PBE+D3(BJ) run on cubic CdS (space group F-43m, no. 216), using the CdSe cell parameters finished: Hill-averaged shear modulus GH = 18.12 GPa, aggregate Young's modulus Y (VRH) = 45.38 GPa, c11 = 45.59 GPa, c12 = 23.01 GPa, c44 = 24.88 GPa [lab value: unstrained CdS (P63mc): shear modulus 15 GPa, Young's modulus 42 GPa]